We ran DFT-r2SCAN on Sc3Sn5 (Fddd) and found that its density of states at the Fermi energy is 0.45 per eV per atom.